DFT (LDA) predicts that ordered Al1.5Ga0.5NAs in No. 38 has a density of states within about 0.2 eV of the Fermi level of 0.175 states/eV per atom.

DFT-PBEsol predicts that ordered BaGa2Te2.5Se1.5 in No. 6 has a hole mass (harmonic mean over directions) of 0.618 m_e, a shear modulus (Hill average) of 14.09 GPa, a Young's modulus (Hill average) of 35.73 GPa, a highest zone-centre vibration of the computed cell of 255.6 cm⁻¹, an energy of mixing from BaGa2Te4 and BaGa2Se4 in the Cccm structure of 11.95 meV/atom and a Poisson's ratio (Hill average) of 0.268.

r2SCAN+SOC predicts that Au3Cu2Sn in R32 has a formation energy of 0.0 eV/atom.

AM05 predicts that As1 Cu3 in No. 221 has a highest zone-centre vibration of the computed cell of 339.0 cm⁻¹.